Computed values

Within rev-vdW-DF2, the reaction RhCl(CO)2* + O* → RhCl(CO)* + CO2* on Rh(211) (remark: the saddle is only one stage's, and another may be higher; DFT didn't follow the whole path) is found to have a Rh-C separation at the saddle point for the dissociating bond of 1.98 Å, a TS C···O distance (bond formation) of 1.74 Å, an imaginary frequency of the transition state (magnitude, rigid slab) of 464 cm^-1, a total net Bader charge of the adsorbed species in the TS geometry of -1.05 e and a ZPE correction to the forward barrier of -0.01 eV.